a Si dangling bond backed by two O and one Si near the SiO2/Si(111) interface (1.4 angstroms inside the SiO2 (amorphous) from interface 1) was studied in HSE06 (remark: one site in one model; one charge is only metastable; this method missed its lab check), where its Fermi energy relative to the Si VBM at which charge states 0 and -1 are equally stable equals 1.63 eV, its (0/-1) charge transition level below the CBM of Si equals -0.51 eV, its trap energy ET − EV for the 0/-1 transition, with respect to the a-SiO2 valence band equals 5.15 eV and its (0/-1) charge transition level below the CBM of amorphous SiO2 equals 2.32 eV.